Simulation summary

Crystal	Symmetry	Method	Lowest optical phonon at the zone centre (negative if imaginary) [cm⁻¹]
VTi₅C₆	P-3m1, No. 164	PET-OMat-S (machine-learned potential)	119.8